{"formula": "amorphous Si92Al8 oxide", "xc": "r2SCAN+rVV10", "remark": "a learned potential made the glass; the cells have voids", "electronic dielectric constant": 2.13, "static dielectric constant": 3.87}
{"formula": "amorphous Ge19Sb25Se56", "xc": "r2SCAN+rVV10", "remark": "a learned potential made the glass", "electronic dielectric constant": 11.0, "static dielectric constant": 24.7}
{"formula": "a-Si20.4B16.7O56.5N6.3", "xc": "r2SCAN+rVV10", "remark": "a learned potential made the glass", "electronic dielectric constant": 2.25, "static dielectric constant": 3.85}
{"formula": "amorphous Si65Sr35 oxide", "xc": "r2SCAN+rVV10", "remark": "a learned potential made the glass", "electronic dielectric constant": 2.55, "static dielectric constant": 7.66}